Calculated properties

Task: estimate the PBEsol result for trigonal Nb2C in No. 164 (-1% biaxial strain in the (11-20) plane).
Answer: density of states within about 0.2 eV of the Fermi level 0.501 states/eV per atom, mean Fermi velocity 3.017 10⁵ m/s, energy relative to the unstrained cell 4.063 meV/atom and mean in-plane stress, positive in tension -4.741 GPa

Q: What does AM05 give for tetragonal Ta3Au2 in No. 139?
A: The density of states within about 0.2 eV of the Fermi level is 0.607 states/eV per atom.

Task: estimate the r2SCAN+SOC result for trigonal Sc4Sb2BiP in No. 164.
Answer: density of states within about 0.2 eV of the Fermi level 0.220 states/eV per atom

Task: estimate the WC result for cubic BaPdZn3 in No. 221.
Answer: density of states within about 0.2 eV of the Fermi level 0.557 states/eV per atom

Task: estimate the PBEsol result for tetragonal TiCo5Pt4 in No. 123 (on the lattice of TiCo5Al4).
Answer: density of states within about 0.2 eV of the Fermi level 1.532 states/eV per atom, spin polarisation near the Fermi level -56.05 % and largest spin moment on one atom 1.607 μB

Q: What does LDA give for rhombohedral Nb2CSe2 in No. 166 (+2% biaxial strain in the (0001) plane) (remark: doubtful: the average over energy may be far from the value at the Fermi level itself, and can even change the other way)?
A: The density of states within about 0.2 eV of the Fermi level is 0.256 states/eV per atom.

Q: What does MGGAC give for monoclinic Y4CNS2 in No. 10 (+1.6% biaxial strain in the (001) plane)?
A: The density of states within about 0.2 eV of the Fermi level is 0.207 states/eV per atom.

Q: What does LDA give for Nb2Ru5Ni in Pmmm?
A: The density of states within about 0.2 eV of the Fermi level is 0.938 states/eV per atom.

Task: estimate the WC result for tetragonal Ti2Zr2O in No. 123 (-1.6% biaxial strain in the (110) plane).
Answer: density of states within about 0.2 eV of the Fermi level 1.150 states/eV per atom

Q: What does PBEsol give for cubic GaSe in No. 225?
A: The density of states within about 0.2 eV of the Fermi level is 0.406 states/eV per atom and the mean Fermi velocity is 10.02 10⁵ m/s.

Q: What does r2SCAN give for TaHg5 in P4/mmm (remark: doubtful: it relaxed to a cell whose proportions differ from the given one's by over 8%)?
A: The density of states within about 0.2 eV of the Fermi level is 0.490 states/eV per atom.

Q: What does mBEEF give for Sr2PtAl in R3m (+2.4% biaxial strain in the (0001) plane, other dimensions held)?
A: The density of states within about 0.2 eV of the Fermi level is 0.824 states/eV per atom, the mean Fermi velocity is 4.427 10⁵ m/s, the energy relative to the unstrained cell is 8.967 meV/atom and the mean in-plane stress, positive in tension is 1.752 GPa.

Task: estimate the PBEsol result for orthorhombic ZrNbSiGe in No. 47 (+1% biaxial strain in the (100) plane, other dimensions held).
Answer: density of states within about 0.2 eV of the Fermi level 0.577 states/eV per atom, mean Fermi velocity 5.240 10⁵ m/s, energy relative to the unstrained cell 2.874 meV/atom and mean in-plane stress, positive in tension 2.878 GPa

Task: estimate the PBEsol result for orthorhombic ScCoC2 in No. 38.
Answer: density of states within about 0.2 eV of the Fermi level 0.392 states/eV per atom, shear modulus (Hill average) 105.5 GPa, Young's modulus (Hill average) 268.6 GPa, Poisson's ratio (Hill average) 0.272, longitudinal speed of sound in a polycrystal 8.060 km/s and transverse speed of sound in a polycrystal 4.508 km/s

Q: What does HSE06 give for hcp Cu in P63/mmc?
A: The density of states within about 0.2 eV of the Fermi level is 0.245 states/eV per atom and the mean Fermi velocity is 13.39 10⁵ m/s.

Task: estimate the LDA result for monoclinic ordered Zr0.5Ti0.5Se1.5Te0.5 in No. 8 (-3% biaxial strain in the (100) plane).
Answer: density of states within about 0.2 eV of the Fermi level 0.275 states/eV per atom